Calculated properties

* MgZn₂Si₃N₆ (Cm, monoclinic): PBE+D3 (remark: doubtful: it includes the strain energy of another functional's geometry) ΔE_mix vs. R3m ZnSiN₂ and R3m MgSiN₂ -8.411 meV per atom